First-principles data

Within r2SCAN+rVV10, K3Mg3Co5Te4O24 [P312] (no spin) is found to have a mean atomic volume of 15 Å³/atom.